With r2SCAN meta-GGA, we obtain for tetragonal Y-Cu-Sn compound YCuSn2 (space group P4/nmm, No. 129) an unscreened plasma frequency of 4.85 eV, a square root of the mean-square Fermi velocity of 6.55 ×10⁵ m/s, an electrical resistivity times electron MFP of 15.0 ×10⁻¹⁶ Ω m², a smallest principal plasma frequency of 2.87 eV, a maximum Drude plasma frequency of 5.58 eV and a ρλ product along the best axis of 11.6 ×10⁻¹⁶ Ω m². With r2SCAN meta-GGA, we obtain for tetragonal iron palladium antimonide (Fe2Pd9Sb) (space group P4/mmm, No. 123) a D(E_F) of 0.56 per eV per atom. With r2SCAN meta-GGA, we obtain for tetragonal Ba-Hg-In compound BaHgIn3 (space group I4mm, No. 107) a calculated band gap including spin-orbit coupling of 0.00 eV. With r2SCAN meta-GGA, we obtain for trigonal ZnPtAsO6 (space group P-31c, No. 163) an electric field gradient V_zz at Zn of -0.64 ×10²¹ V/m², a η_Q(Zn) of 0.00, a Zn quadrupolar coupling magnitude of 1.88 MHz, a highest Zn NQR frequency of 0.563 MHz, an electric field gradient V_zz at As of 3.30 ×10²¹ V/m² and a η_Q(As) of 0.00. Calculations on monoclinic calcium vanadium fluoride (CaVF6) (space group C2/m, No. 12) with r2SCAN+U yield an electron effective mass of 13.00 mₑ. Calculations on tetragonal Y-Ru-In compound Y4Ru3In (space group P4/mmm, No. 123) with r2SCAN meta-GGA yield an elastic constant C11 of 157 GPa, an elastic constant C12 of 78.6 GPa, an elastic constant C13 of 74.7 GPa, an elastic constant C33 of 148 GPa, an elastic constant C44 of 41.0 GPa and an elastic constant C66 of 51.0 GPa. Calculations on Sc2Sn5 (space group Pmmn) with r2SCAN meta-GGA yield a R(450 nm) of 60 %, a R(550 nm) of 62 %, a R(633 nm) of 65 % and a R(650 nm) of 65 %. With r2SCAN meta-GGA, we obtain for monoclinic Y-Ni-Al compound Y2Ni3Al9 (space group C2/c, No. 15) an orbital-resolved DOS at E_F for Y 4d (eV⁻¹ per Y atom) of 1.04, an orbital-resolved DOS at E_F for Ni 3d (eV⁻¹ per Ni atom) of 0.50 and an orbital-resolved DOS at E_F for Al 3p (eV⁻¹ per Al atom) of 0.20. Calculations on Ba5Si (space group C2/m) with r2SCAN meta-GGA yield an orbital-resolved DOS at E_F for Ba 5d (eV⁻¹ per Ba atom) of 0.49 and an orbital-resolved DOS at E_F for Si 3p (eV⁻¹ per Si atom) of 0.32. Calculations on monoclinic lithium vanadium oxide (Li3V5O8) (space group C2/m, No. 12) with r2SCAN+U yield an energy separation between the spin-up and spin-down valence band maxima of 0.01 eV and an energy separation between the spin-up and spin-down conduction band minima of 0.09 eV. With r2SCAN meta-GGA, we obtain for cubic chromium manganese ruthenium antimonide (CrMnRuSb) (space group F-43m, No. 216) a Cr-site μ_spin magnitude (incl. SOC) of 2.88 μB, a Mn-site μ_spin magnitude (incl. SOC) of 3.89 μB, a Ru-site μ_spin magnitude (incl. SOC) of 0.56 μB and a total m_s (with SOC) of 1.64 μB per formula unit. Calculations on monoclinic barium tin phosphide (Ba3SnP3) (space group P21/c, No. 14) with r2SCAN+rVV10 yield an electron DOS effective mass of 1.4 mₑ, an effective conduction band density of states (300 K) of 4e+19 per cm³, a gap to the next-higher conduction band of 0.15 eV, a hole eff. mass of 0.57 mₑ, a hole density-of-states effective mass of 1.1 mₑ and an effective density of states for holes at T = 300 K of 2.8e+19 per cm³. Calculations on triclinic Na2SbO(OH)5 (space group P-1, No. 2) with r2SCAN shifted to the HSE06 gap yield a direct absorption onset at α = 1 μm⁻¹ of 5.44 eV, a calculated offset of the absorption onset above the band gap of 0.18 eV, a direct absorption onset at α = 10 μm⁻¹ of 6.42 eV, a direct optical absorption coefficient α at λ = 589 nm of 0.00 per μm and an ideal solar cell efficiency for a 0.5 μm thick absorber with direct absorption only of 0.0 %. With r2SCAN meta-GGA, we obtain for Hf2AlSi (space group P21/m) an enthalpy of formation of -0.67 eV/atom. With r2SCAN meta-GGA, we obtain for CaAuZn2Al (space group Imm2) a V/N of 19.4 A^3/atom. Calculations on C2HCuN4O2 (space group P212121) with r2SCAN+rVV10 yield a nearest-neighbour bond length d(C–H) of 1.08 angstrom, a nearest-neighbour bond length d(O–N) of 1.23 angstrom, a nearest-neighbour bond length d(C–N) of 1.33 angstrom and a nearest-neighbour bond length d(Cu–N) of 1.89 angstrom.